Computed values

CH3NHCH2 adsorbed on Si-terminated CoSi2(111); RPBE//rev-vdW-DF2 (remark: the same calculation in rev-vdW-DF2 missed its lab check); formation energy (against CH4(g), NH3(g) and H2(g)) 2.51 eV
SiCl2CH3 adsorbed on Si-terminated HfSi(210) (axes b < c < a); optB88-vdW//rev-vdW-DF2 (remark: the same calculation in rev-vdW-DF2 missed its lab check); formation energy (against CH4(g), SiH4(g), HCl(g) and H2(g)) -3.28 eV